Calculated properties

| Compound | Symmetry | Theory | Remark | Bulk modulus B_0 [GPa] |
|---|---|---|---|---|
| stannite Cu2HgSiTe4 | I-42m | r²SCAN | - | 54 |
| Li2TiCrS4 | P2/m | MACE-MPA-0 (machine-learned potential) | - | 55 |
| Ba2In2O5 | C2/m | PET-OMAD-S (machine-learned potential) | - | 74 |
| SnSi3CGe3 | Pmm2 | PBEsol | - | 88 |
| SiC3O8 | C2 | r²SCAN | - | 96 |
| WNi2 | P6/mmm | EAM (force field) | - | 174 |
| AgCu5 | P4/mmm | HSE06 | - | 117 |
| PdSnS3 | C2/m | rVV10 | - | 31 |
| CoPt2Sn | P4/mmm | PBEsol | not the ground state | 217 |
| Sr2WCO6 | P-1 | HISS | - | 152 |
| Co2Ni2Ga3Hg | Fmmm | PBEsol | - | 173 |
| YCu2Ga2 | I4/mmm | PBEsol | - | 105 |
| HgZnSe2 | Pmc21 | PBEsol | - | 56 |
| Mg2Hg4Te3Se3 | P1 | PET-OMat-S (machine-learned potential) | - | 38 |
| SrFe2P2 | I4/mmm | PBEsol | - | 97 |
| Sc2InAlN4 | Cmmm | PBEsol | - | 209 |